HSE06 run on B8 aluminium arsenide, under biaxial strain of +1.2% in the (0001) plane finished: density of states within about 0.2 eV of the Fermi energy = 0.128 states/eV per atom, total energy per atom referenced to zero strain = 2.533 meV per atom, mean in-plane normal stress in the tension-positive convention = 2.035 GPa
HSE06 run on MoAu₃Zn₂ in P4/mmm, tetragonal finished: density of states within about 0.2 eV of the Fermi energy = 0.343 states/eV per atom
LDA run on ReNi₈ in I4/mmm, tetragonal finished: density of states within about 0.2 eV of the Fermi energy = 1.230 states/eV per atom
LDA+SOC run on WC-type molybdenum mononitride in P-6m2, hexagonal, +3.6% shear deformation between [11-20] and [0001] finished: density of states within about 0.2 eV of the Fermi energy = 0.560 states/eV per atom, mean carrier speed at the Fermi energy = 5.943 10⁵ m/s
optB88-vdW run on IrPd₅As in P4/mmm, tetragonal finished: density of states within about 0.2 eV of the Fermi energy = 1.113 states/eV per atom, spin polarization near the Fermi level = -30.06 %, maximum spin magnetic moment on a single atom = 0.748 μ_B
LDA run on BaY in Cmmm finished: density of states within about 0.2 eV of the Fermi energy = 2.155 states/eV per atom, mean carrier speed at the Fermi energy = 1.846 10⁵ m/s
PBEsol run on LuCo₂Ge₂ in I4/mmm, tetragonal finished: density of states within about 0.2 eV of the Fermi energy = 0.592 states/eV per atom
HSE12s+SOC run on Zr₂SSeTe₂ in P3m1, trigonal, under uniaxial strain of +0.8% in the [11-20] direction finished: density of states within about 0.2 eV of the Fermi energy = 0.195 states/eV per atom
HISS run on Ni₂C in P-62m, hexagonal, keeping the Ni₂B lattice finished: density of states within about 0.2 eV of the Fermi energy = 0.211 states/eV per atom
LAK run on TiPtGe in P-62m, hexagonal finished: density of states within about 0.2 eV of the Fermi energy = 0.492 states/eV per atom
PBEsol run on Mg₂VTaN₄ in P2/m, monoclinic, keeping the Mg₂TiTaN₄ lattice finished: density of states within about 0.2 eV of the Fermi energy = 0.373 states/eV per atom, spin polarization near the Fermi level = 45.74 %, maximum spin magnetic moment on a single atom = 1.003 μ_B
r2SCAN run on Rh2Ni2Mg3In in Fmmm, +1.5% biaxial strain in the (100) plane finished: density of states within about 0.2 eV of the Fermi energy = 0.231 states/eV per atom, total energy per atom referenced to zero strain = 3.747 meV per atom, mean in-plane normal stress in the tension-positive convention = 2.786 GPa
r2SCAN run on Rh₂CuAl in Fm-3m, cubic finished: density of states within about 0.2 eV of the Fermi energy = 0.894 states/eV per atom, mean carrier speed at the Fermi energy = 3.859 10⁵ m/s
PBEsol run on HfRu2As2 in I4/mmm finished: density of states within about 0.2 eV of the Fermi energy = 0.392 states/eV per atom
PBEsol run on LaNiSn in P4/nmm, tetragonal finished: density of states within about 0.2 eV of the Fermi energy = 0.649 states/eV per atom, Hill-averaged shear modulus GH = 15.04 GPa, polycrystalline Young's modulus (Hill) = 42.14 GPa, C11 = 117.6 GPa, C12 = 26.06 GPa, C13 = 65.48 GPa
PBEsol+D3(BJ) run on Ca₃Cd in Pm-3m, cubic finished: density of states within about 0.2 eV of the Fermi energy = 1.289 states/eV per atom
PBEsol run on NbIr7 in Fm-3m finished: density of states within about 0.2 eV of the Fermi energy = 0.792 states/eV per atom, Hill-averaged shear modulus GH = 223.6 GPa, polycrystalline Young's modulus (Hill) = 556.6 GPa, C11 = 596.8 GPa, C12 = 247.0 GPa, C44 = 263.5 GPa
optB86b-vdW run on TiCu7 in Fm-3m finished: density of states within about 0.2 eV of the Fermi energy = 0.739 states/eV per atom, spin polarization near the Fermi level = 53.50 %, maximum spin magnetic moment on a single atom = 0.496 μ_B
HSE06+D3(BJ) run on Hf₂PtTe₆ in P-3m1, trigonal finished: density of states within about 0.2 eV of the Fermi energy = 0.202 states/eV per atom
PBEsol run on SrCd₂Bi₂ in C2/m, monoclinic, keeping the SrZn₂Bi₂ lattice finished: density of states within about 0.2 eV of the Fermi energy = 0.027 states/eV per atom
TASK run on delta-AuSn in P63/mmc, +2.4% biaxial strain in the (0001) plane finished: density of states within about 0.2 eV of the Fermi energy = 0.300 states/eV per atom, mean carrier speed at the Fermi energy = 12.85 10⁵ m/s
HSE06 run on C11b Cr2Al in I4/mmm finished: density of states within about 0.2 eV of the Fermi energy = 0.456 states/eV per atom, mean carrier speed at the Fermi energy = 5.012 10⁵ m/s
LAK run on Mn₂CoZn in P4mm, tetragonal finished: density of states within about 0.2 eV of the Fermi energy = 0.621 states/eV per atom, mean carrier speed at the Fermi energy = 3.111 10⁵ m/s, spin polarization near the Fermi level = -45.99 %, maximum spin magnetic moment on a single atom = 3.924 μ_B
LDA run on Y4Au3Li in P4/mmm, +2.4% biaxial strain in the (001) plane, other dimensions held finished: density of states within about 0.2 eV of the Fermi energy = 0.725 states/eV per atom, total energy per atom referenced to zero strain = 13.01 meV per atom, mean in-plane normal stress in the tension-positive convention = 3.841 GPa